- Ta6MoIr (I4/mmm), (101) surface, ending in half a plane of Ta over Ir and, on the other side, ending in half a plane of Ta over Ta, Ta and Mo: DFT-r2SCAN mean surface excess energy per unit area 3.17 J/m2, half the trace of the mean surface stress tensor (tensile positive) 2.8 N/m
- MgIn3 intermetallic (Pm-3m, #221), (100) surface, terminated by MgIn over 2 In and, on the other side, terminated by 2 In over MgIn: DFT-r2SCAN mean surface excess energy per unit area 0.50 J/m2, half the trace of the mean surface stress tensor (tensile positive) 1.5 N/m
- lanthanum nickel copper germanide La2NiCuGe4 (Amm2, #38), (001) surface, terminated by La over Ge and, on the other side, terminated by Cu over 2 Ge: DFT-r2SCAN mean surface excess energy per unit area 1.50 J/m2, half the trace of the mean surface stress tensor (tensile positive) 1.2 N/m
- rhodium platinum germanide Rh3PtGe4 (Pm, #6), (001) surface, terminated by Ge over Rh, Rh, Ge, Ge and Rh and, on the other side, terminated by Ge over Pt: DFT-r2SCAN mean surface excess energy per unit area 1.71 J/m2, half the trace of the mean surface stress tensor (tensile positive) -1.1 N/m
- stannite-type Cu2FeSnSe4, (101) surface, terminated by Sn over Se and, on the other side, terminated by Se over Cu: DFT-r2SCAN mean surface excess energy per unit area 0.60 J/m2, half the trace of the mean surface stress tensor (tensile positive) 0.5 N/m
- Mn3Al5 (I4/mmm), (001) surface, ending in 2 Al over 2 Mn and, on the other side, ending in MnAl over 2 Al: DFT-r2SCAN mean surface excess energy per unit area 1.58 J/m2, half the trace of the mean surface stress tensor (tensile positive) 1.4 N/m
- α-MnMoO4-type CrVO4 (C2/m, #12), (001) surface, terminated by 2 O over Cr (out of CrO) and 2 O and, on the other side, terminated by O (out of CrO) over V: r2SCAN+U mean surface excess energy per unit area 0.88 J/m2, occupied surface-state energy relative to the VBM 0.36 eV, unoccupied surface-state depth (Ec − Ess) 0.42 eV, half the trace of the mean surface stress tensor (tensile positive) 0.7 N/m
- pseudowollastonite (CaSiO3) (C2/c, #15), (010) surface, terminated by Ca4Si2O10 over 2 Si and, on the other side, terminated by 2 O over 2 Si, 4 O, 4 Ca, 4 O, 2 Si, 2 O and Ca4Si2O10: DFT-r2SCAN mean surface excess energy per unit area 1.15 J/m2, occupied surface-state energy relative to the VBM 0.21 eV, unoccupied surface-state depth (Ec − Ess) 0.71 eV, half the trace of the mean surface stress tensor (tensile positive) 0.2 N/m